Simulation summary

At the r²SCAN+rVV10 level, SrSn4 (I4/mmm) shows an E_form of -0.26 eV per atom.

According to SevenNet-0 (machine-learned potential), Al₄PAsSb₂ (Amm2) has an E_form of -0.34 eV per atom.

According to r2SCAN meta-GGA, Fr₂CsH₃ (I4/mmm) has an E_form of -0.22 eV per atom.

According to r²SCAN+rVV10, MgCdSSe (Pmm2) has an E_form of -1.16 eV per atom.